Computed values

Ta3Zr2NbN3 [Cm], (001)-plane biaxial strain: +1.5%, cell clamped out of plane; GGA-PBE; average DOS within approximately ±0.2 eV of the Fermi level 0.348 states/eV per atom